Simulation summary

## amorphous SiO2 with 4.1 Si-CH3 groups/nm², C atom (in a molecule with no bond to the surface; bonded to H and 2 C) of intact adsorbed hexafluoroacetylacetone (enol), coverage 0.69 × 10¹⁴ cm⁻²
r2SCAN on r2SCAN+rVV10 geometries results
remark: one small patch, and a learned potential made the glass; at best metastable, as a reacted form is lower
Bader charge of C (ground state): 0.06 e
Bader charge of C (with the core hole, counting its charge): -1.26 e
adsorbate's gain of Bader electrons with the core hole (which overstates the charge transfer): 0.07

## bare Cu(111), C atom (bonded to O and 2 C, and to Cu of the surface; C-O 1.31 Å, C-C 1.40 to 1.53 Å, C-surface Cu 2.36 Å) of intact adsorbed hexafluoroacetylacetone (enol), coverage 1.14 per nm²
r2SCAN on r2SCAN+rVV10 geometries results
Bader charge of C (ground state): 0.66 e
Bader charge of C (with the core hole, counting its charge): -0.48 e
adsorbate's gain of Bader electrons with the core hole (which overstates the charge transfer): 0.79

## clean RuAl(110), C atom (in C4H9S; bonded to 3 H and C) of reacted BuSH (split into C4H9S (on Ru) and H (on Ru)), coverage 1.00 × 10¹⁴ cm⁻²
r2SCAN on r2SCAN+rVV10 geometries results
remark: other products may be lower
Bader charge of C (ground state): 0.01 e
Bader charge of C (with the core hole, counting its charge): -1.11 e
adsorbate's gain of Bader electrons with the core hole (which overstates the charge transfer): 0.39

## 4H-SiC, O_{i}, 4H phase, q = 0, C lattice site with 4 C–Si distances of 1.88–1.90 Å
r2SCAN results
Bader charge of C (one atom 1.4 Å from the defect's centre): -1.50 e
Bader charge of Si (one atom 1.6 Å from the defect's centre): 2.85 e
Bader charge of Si (one atom 2.0 Å from the defect's centre): 2.79 e
Bader charge of C (one atom 2.3 Å from the defect's centre): -2.72 e
Bader charge of Si (mean over 2 atoms 2.7 Å from the defect's centre): 2.75 e
Bader charge of C (mean over 2 atoms 2.7 Å from the defect's centre): -2.70 e

## clean Ta(110) surface, C atom (in CH3O; bonded to 3 H and O) of reacted MeOH (split into CH3O (on Ta) and H (on Ta)), coverage 0.81 × 10¹⁴ cm⁻²
r2SCAN on r2SCAN+rVV10 geometries results
remark: other products may be lower
Bader charge of C (ground state): 0.40 e
Bader charge of C (with the core hole, counting its charge): -0.67 e
adsorbate's gain of Bader electrons with the core hole (which overstates the charge transfer): 0.44

## clean AlN(10-10), C atom (in C2H6N; bonded to 3 H and N; one of 2 alike) of reacted SiMe2(NMe2)2 (split into C4H12NSi (on Al and N) and C2H6N (on Al)), coverage 1.08 × 10¹⁴ cm⁻²
r2SCAN on r2SCAN+rVV10 geometries results
remark: other products may be lower
Bader charge of C (ground state): 0.38 e
Bader charge of C (with the core hole, counting its charge): -0.77 e
adsorbate's gain of Bader electrons with the core hole (which overstates the charge transfer): 0.15
range of the initial-state C 1s shifts over the like atoms (highest less lowest): 0.16 eV

## Ni2Si in Pnma, no. 62, interstitial C (C_{i}) diffusion, at the highest-energy saddle point for 3D diffusion, C coordinated by 3 Ni and 1 Si
r2SCAN results
Bader charge of C: -1.33 e
Bader volume of C: 9.4 Å³

## gaseous N,N-dimethylpropylamine (NMe2Pr), C atom (bonded to 3 H and C), molecule in vacuo
r2SCAN on r2SCAN+rVV10 geometries results
Bader charge of C (ground state): 0.00 e
Bader charge of C (with the core hole, counting its charge): -1.09 e